| Formula | Case | Theory | Remark | Result |
|---|---|---|---|---|
| α-Ga₂O₃ (R-3c) doped with Sb on 6.25% of the Ga sites (2.6×10²¹ cm⁻³) | periodically doped with neutral impurities, r2SCAN cell parameters from before doping, excluding SOC | LAK on r2SCAN geometries | not checked against measurements | calculated mean energy of the impurity band in the gap (above the valence band edge) 2.83 eV; calculated bottom of the impurity band in the gap (above the valence band edge) 2.39 eV; calculated top of the impurity band in the gap (above the valence band edge) 2.91 eV; filling of the impurity band in the gap 100 %; share on Sb of the impurity band in the gap 36 %; share on Sb's neighbors of the impurity band in the gap 52 % |
| SiGe:S (F-43m, N_S = 7.3×10²⁰ cm⁻³, 3.12% of Ge sites) | ordered alloy, periodic dopants (q = 0, site sym. -43m), undoped r2SCAN cell, w/o SOC | HSE06 on r2SCAN geometries | not checked against measurements; another form is close in energy, and other methods may prefer it; its carriers are neither clearly free nor bound | calculated mean energy of the impurity band in the gap (above the valence band edge) 0.91 eV; calculated bottom of the impurity band in the gap (above the valence band edge) 0.46 eV; calculated top of the impurity band in the gap (above the valence band edge) 1.09 eV; filling of the impurity band in the gap 100 %; share on S of the impurity band in the gap 15 %; share on S's neighbors of the impurity band in the gap 35 % |